DFT results

| formula | space group | system | functional | mean atomic volume [A^3/atom] |
|---|---|---|---|---|
| KNa2TlBrCl3 | Pm | +3% biaxial strain in the (001) plane | SevenNet-0 (machine-learned potential) | 30.0 |